Simulation summary

formula  symmetry  system  theory  remark  result
AmCl3  P63/m  (0001) surface, 4.1 Å film  HSE03  doubtful  theoretical band gap E_g 2.36 eV
D88 Zr5Si3  -  Sn incorporated on the Si sublattice (SnSi), 1 out of 12  r2SCAN+rVV10+SOC  doubtful: it includes the strain energy of another functional's geometry  substitution energy E_sub 0.88 eV
tetragonal ReGaSi(110) surface  P4/nmm, tetragonal  9.0-Å-thick slab  WC  doubtful  WF 4.49 eV
tetragonal Ca4ZnO5  I4, tetragonal  -  SevenNet-l3i5+D3(BJ) (machine-learned potential)  -  ΔH_f -2.73 eV atom⁻¹
cubic FeIr3  Pm-3m, cubic  Sn incorporated on the Fe sublattice (SnFe), 1 out of 8  DFT-LDA  doubtful  density of states within about 0.4 eV of the Fermi energy 1.224 states/eV per atom; total spin magnetic moment of the cell 4.672 Bohr magnetons; largest on-site spin moment 1.014 Bohr magnetons
tetragonal ordered Mg0.2Cd0.8O  I-4, tetragonal  N incorporated on the O sublattice (NO) (next to 4 Cd), 1 out of 20  DFT (PBEsol)  -  total spin magnetic moment of the cell 1.074 Bohr magnetons; largest on-site spin moment 0.395 Bohr magnetons
cubic Ca3SbBr3  Pm-3m, cubic  Sn incorporated on the Sb sublattice (SnSb), 1 out of 4  r2SCAN meta-GGA  -  cell parameter a 6.110 Å; mean dopant–neighbour distance over the 6 closest atoms 3.064 Å; change in average atomic volume 0.429 %
rhombohedral SbP (antimony phosphide)  R3m, rhombohedral  neutral vacancy on the P sublattice (VP), Sb-rich case, periodic cell with 32 atoms  r2SCAN+D3(BJ)-ATM  doubtful  formation enthalpy 1.56 eV
trigonal Hf3S4Te2  P3m1, trigonal  Nb incorporated on the Hf sublattice (NbHf) (site 2 of 3), 1 out of 12  HSE06+D3(BJ)  -  density of states within about 0.4 eV of the Fermi energy 0.213 states/eV per atom
rhombohedral ordered GeSe0.5Te0.5  R3m, rhombohedral  Br incorporated on the Te sublattice (BrTe), 1 out of 7  HSE06 hybrid DFT  doubtful: it includes the strain energy of another functional's geometry  substitution energy E_sub 0.58 eV
tetragonal NiAg2Cu4(100) surface  I4mm, tetragonal  5.5-Å-thick slab  r2SCAN meta-GGA  doubtful: the cells may differ in a second way, such as a distortion that only some of them made, so their differences needn't come from the stated change  specific surface energy 1.56 J/m²
tetragonal MoAl(100) surface  P4/nmm, tetragonal  6.4-Å-thick slab  r2SCAN+SOC  -  theoretical band gap E_g 0.00 eV
Ga6AlP5As2  Cm  neutral P vacancy (site 5 of 5), 42-atom cell  DFT (PBEsol)  doubtful: the moment doesn't fit the electron count, so bands are partly filled on this k-mesh  total spin magnetic moment of the cell 0.888 Bohr magnetons; largest on-site spin moment 0.110 Bohr magnetons
monoclinic MnNi4Si4Ge2  C2, monoclinic  -  r2SCAN meta-GGA  -  V/N 13.9 Å³ per atom
orthorhombic BaBi2O6(010) surface  Fddd, orthorhombic  4.0-Å-thick slab  DFT (PBEsol)  -  ionization potential 6.71 eV
LuInSc2Tl4Se8  C2/m  -  PET-OMat-S (machine-learned potential)  -  transverse elastic wave velocity in the polycrystal 1.769 km s⁻¹; Θ_D (elastic) 194.2 K
SrCa2Te3  P-3m1  (10-10) surface, 11.8 Å film  DFT-LDA  -  ionization potential 3.65 eV
CuNiV2O7  Cc  -  r2SCAN meta-GGA  doubtful: two programs disagree under PBEsol  E_mix (ref. Cu2V2O7 and Ni2V2O7, both C2/c) 0.854 meV atom⁻¹
cubic Fe15Co  Pm-3m, cubic  neutral vacancy on the Fe sublattice (VFe) (site 1 of 4), Co-rich case, periodic cell with 32 atoms  r2SCAN meta-GGA  doubtful: it includes the strain energy of another functional's geometry  formation enthalpy 2.02 eV
trigonal CrSeBr (chromium selenide bromide)  P3m1, trigonal  isolated sheet, number of layers: 1  rMS-RPBEl  doubtful: it includes the strain energy of another functional's geometry  ΔH_f -0.74 eV atom⁻¹
monoclinic Ga4Al2P3Sb3  Pm, monoclinic  B incorporated on the Ga sublattice (BGa) (next to 1 P and 3 Sb), 1 out of 8  HSE06 hybrid DFT  -  theoretical maximum bandgap in the neighbourhood of the Fermi energy 0.669 eV; theoretical energy gap between occupied and unoccupied states 0.669 eV
tetragonal Nb5Mo4Al(101) surface  P4/mmm, tetragonal  9.5-Å-thick slab  HSE06 hybrid DFT  doubtful: it includes the strain energy of another functional's geometry  specific surface energy 3.08 J/m²
tetragonal La4PdZn(101) surface  P4/mcc, tetragonal  7.0-Å-thick slab  PET-OMAD-S (machine-learned potential)  -  specific surface energy 0.63 J/m²
gamma2-Mn5Al8  R3m, rhombohedral  Ir incorporated on the Mn sublattice (IrMn) (next to 3 Al and 9 Mn), 1 out of 10  r2SCAN meta-GGA  -  mean dopant–neighbour distance over the 12 closest atoms 2.640 Å